Computed values

Ti2Co6B in Fm-3m / DFT (PBEsol) / net moment 0.08 μB per atom
monoclinic MgNiP2O7 in #5, V_{O} (q = 0) center (site 3 of 4), 33-atom supercell / DD-r²SCANH (remark: doubtful) / calculated widest gap near the Fermi level 5.850 eV
orthorhombic Ca2SnO4 in #55, Ag_{Ca} center, 1/8 substitution / vdW-DF / net spin moment of the cell 1 μB / largest spin moment on one atom 0.376 μB
tetragonal Hf2Ge in #140, Mn_{Ge} center, 1/8 substitution / PET-OMat-S (machine-learned potential) / substitution energy 2.11 eV